Computed values

1. near-interface Al vacancy in Al2O3/Al0.25Ga0.75N(0001), 3.4 Å into the Al0.25Ga0.75N from interface 1, the Ga face, (0001), of Al0.25Ga0.75N against Al2O3, at a site bonded to 4 N: HISS (remark: one site in one model; the defect moves or rebonds away from this site; the same calculation in HSE06 missed its lab check) defect transition level (+4/+3) above EV of Al0.25Ga0.75N 0.85 eV
2. N on O's site near the interface of SiO2 on the polar faces of Al0.25Ga0.75N, 2.5 Å into the amorphous SiO2 from interface 2, the N face, (000-1), of Al0.25Ga0.75N against SiO2, at a site bonded to 2 Si: HSE06 (remark: one site in one model; this method missed its lab check) defect transition level (+1/0) above EV of Al0.25Ga0.75N 1.38 eV, Ec − E(+1/0), Al0.25Ga0.75N 2.34 eV, defect level (+1/0) above EV of a-SiO2 2.23 eV, (+1/0) charge transition level below the CBM of amorphous SiO2 5.24 eV, defect transition level (0/-1) above EV of Al0.25Ga0.75N 2.37 eV, Ec − E(0/-1), Al0.25Ga0.75N 1.35 eV
3. N dangling bond (backed by two Si) with Se in place of the N near the interface of Si3N4 on the polar faces of Al0.25Ga0.75N, 3.3 Å into the amorphous Si3N4 from interface 1, the metal face, (0001), of Al0.25Ga0.75N against Si3N4: HSE06 (remark: one site in one model; a metastable level; includes a wider rearrangement of the stack; this method missed its lab check) defect transition level (-1/-2) above EV of Al0.25Ga0.75N 3.71 eV